Task: estimate the optB88-vdW//rev-vdW-DF2 result for the reaction Mo(acac)3(g) + 27/10 SiH4(g) → Mo(s) + 27/10 SiH3OC(CH3)(CHC(CH3)(O))(g) + 3/10 CO2(g) + 6/5 CH4(g) (acac: acetylacetonate) (remark: this method missed its lab check, putting depositions too far uphill).
Answer: electronic reaction energy ΔEr -0.79 eV, reaction free energy at 200 °C with each gas at 1 bar -1.18 eV, reaction free energy at 300 °C with each gas at 1 bar -1.31 eV and reaction free energy at 400 °C with each gas at 1 bar -1.43 eV

Q: What does rev-vdW-DF2 give for the reaction RuCp2(g) + CH3CH2OH(g) → Ru(s) + 2 CpH(g) + CH3CHO(g) (remark: this method missed its lab check, putting depositions too far uphill)?
A: The electronic reaction energy ΔEr is 0.91 eV, the reaction free energy at 200 °C with each gas at 1 bar is -0.18 eV, the reaction free energy at 300 °C with each gas at 1 bar is -0.38 eV and the reaction free energy at 400 °C with each gas at 1 bar is -0.57 eV.